| Formula | Space group | System | Theory | Remark | Result |
|---|---|---|---|---|---|
| OsTlBr₆ | R3̄m | -1.5% uniaxial deformation along [112̄0] | r2SCAN meta-GGA | - | c 8.532 angstrom; density 5.653 g/cm³; mean nearest-neighbour (NN) spacing 2.590 angstrom; minimum first-shell coordination distance d_min of Br 2.464 angstrom; distance from Br to its farthest first-shell neighbor 2.467 angstrom |
| Na2PbI4 | Cmmm | - | HSE06 hybrid DFT | - | lattice parameter a 9.246 angstrom; b lattice parameter 13.14 angstrom; c 4.621 angstrom; density 4.499 g/cm³; mean nearest-neighbour (NN) spacing 3.247 angstrom |
| cubic double perovskite strontium aluminum tantalate | - | - | SevenNet-l3i5 (machine-learned potential) | - | atomic volume 12 Å³ per atom |
| Nb₂W₂S₇Te | P3m1 | - | rev-vdW-DF2 | - | atomic volume 19 Å³ per atom |
| Ni₅PdGe₃ | Amm2 | - | DFT (PBEsol) | - | density 9.352 g/cm³; mean nearest-neighbour (NN) spacing 2.342 angstrom; lattice parameter a 3.072 angstrom; b lattice parameter 11.16 angstrom; c 6.399 angstrom; average Ni-site bond length (first coordination sphere) 2.502 angstrom |
| TaNb₃Co₂Si₄ | Cm | - | r2SCAN meta-GGA | - | formation energy from the elements -0.7 eV per atom |
| KBaHgSb | P4̄3m | - | HSE06 hybrid DFT | doubtful: it includes the strain energy of another functional's geometry | energy relative to the ordered F4̄3m structure 5.173 meV/atom |
| Zr₄Al | I4/mmm | - | PET-OMat-S (machine-learned potential) | - | atomic volume 22 Å³ per atom |
| Fe₃SnGe | R3̄m | ↑↑ spin arrangement | AM05 | - | electronic DOS in a window of about ±0.2 eV centered on the Fermi energy 0.617 states/eV per atom; spin polarization P close to the Fermi level 1.09 %; largest single-site spin moment (m_max) 1.946 μB |
| Hf3Zr3AgSb2 | P-62m | - | DFT (PBEsol) | - | atomic volume 21 Å³ per atom |
| SrZn₅P₄ | P3̄m1 | - | HSE06 hybrid DFT | doubtful | calculated band gap 0.4 eV |
| CoAl₈ | I4/mmm | - | HSE12s | - | lowest ω_opt(Γ) (< 0 if imaginary) 104.4 cm-1 |
| NbTiMoS₆ | P3m1 | - | GFN1-xTB (tight binding) | doubtful: it relaxed to a cell whose proportions differ from the given one's by over 8% | electronic DOS in a window of about ±0.2 eV centered on the Fermi energy 0.850 states/eV per atom |
| YRu₁₂B₆ | R3̄m | - | r2SCAN+SOC | - | calculated band gap 0.0 eV |
| PbGeTeO₆ | P6̄c2 | - | mBJ | - | hole eff. mass (directional harmonic avg.) 0.768 m0 |
| TiNbRh₆In₄ | Cmmm | - | vdW-DF3-opt2 | doubtful: it includes the strain energy of another functional's geometry | formation energy from the elements -0.5 eV per atom |